First-principles data

Sc2OSe2 (space group Ibam); r2SCAN + spin-orbit coupling; SOC-induced valence-band spin splitting: 0.00 meV; valence-band linear Rashba/Dresselhaus spin-splitting coefficient: 0.00 eV Å; conduction-band spin splitting: 0.00 meV; conduction-band spin-splitting coefficient α: 0.00 eV Å
SrBi2PdO6 (space group R3); DFT (r2SCAN); hull distance: 126 meV per atom; E$_{coh}$ per atom: 4.10 eV atom⁻¹; density ρ: 7.86 g cm⁻³; ΔE$_f$ with SOC: -1.267 eV atom⁻¹
ordered SrZnGe$_{0.5}$Si$_{0.5}$ (space group P-6m2); DFT (r2SCAN); rigidity modulus: 42.3 GPa; elastic modulus (E): 100 GPa; Poisson's ratio: 0.19; density ρ: 4.66 g cm⁻³; B: 51.6 GPa; universal elastic anisotropy index: 0.43
CoMnAlO4 (space group P4122); DFT (r2SCAN); average manganese spin moment with its induced spin polarisation included: 4.97 μB
CsScTe2 (space group R-3m); r2SCAN+rVV10; VB1–VB2 splitting: 0.00 eV
Ba$_2$Cu$_3$ (space group R-3m); DFT (r2SCAN); reflectance at 450 nm: 40 %; reflectance at 550 nm: 40 %; reflectance at 633 nm: 47 %; reflectance at 650 nm: 48 %
NaRb$_3$S$_8$U$_3$ (space group R-3m); r2SCAN+rVV10; effective density of states in the valence band at 300 K: 6.3e+20 cm⁻³; energy separation to the next valence band of the same spin: 0.00 eV; splitting between the highest spin-up and highest spin-down valence states: 1.45 eV
Er$_7$Ni$_2$Te$_2$ (space group Imm2); DFT (r2SCAN); heat of formation: -0.76 eV atom⁻¹
CrCu$_4$Sn (space group F-43m), tin-119 Mössbauer spectra; DFT (r2SCAN); tin isomer shift referenced to SnO$_2$ or CaSnO$_3$: 1.46 mm/s; quadrupole splitting (QS) at the Sn site: 0.00 mm/s
MnO$_7$SbY$_2$ (space group Imma); r2SCAN+U; hull distance: 8 meV per atom; density ρ: 5.79 g cm⁻³; ΔE$_f$ with SOC: -2.871 eV atom⁻¹
AgSTe (space group P1); r2SCAN+rVV10; n(S 3p) per atom summed over filled states: 4.6; centroid of the occupied S 3p PDOS (E$_{VBM}$ = 0): -3.62 eV
InLaMgZn (space group F-43m); DFT (r2SCAN); 11 component of the elastic stiffness tensor in Voigt notation: 80.9 GPa; 12 component of the elastic stiffness tensor in Voigt notation: 38.1 GPa; 44 component of the elastic stiffness tensor in Voigt notation: 16.1 GPa
Sc6Ru5Pt (space group Immm); DFT (r2SCAN); Im ε$_{inter}$ at ħω = 0.5 eV: 40; Im ε$_{inter}$ at ħω = 0.75 eV: 15; Im ε$_{inter}$ at ħω = 1 eV: 9.7; Im ε$_{inter}$ at ħω = 1.25 eV: 7.8; Im ε$_{inter}$ at ħω = 1.5 eV: 6.8; Im ε$_{inter}$ at ħω = 2 eV: 13
AcK$_3$La$_2$Se$_6$ (space group C2/m); r2SCAN+rVV10; average electron effective mass: 0.63 mₑ
Ba$_5$Sr$_6$ (space group Immm); DFT (r2SCAN); average Bader volume per Ba atom: 59.3 Å3; average Bader volume per Sr atom: 66.2 Å3
C$_3$Mn$_2$Y$_2$ (space group C2/m); DFT (r2SCAN); ρλ along the worst axis: 54.8 ×10⁻¹⁶ Ω m²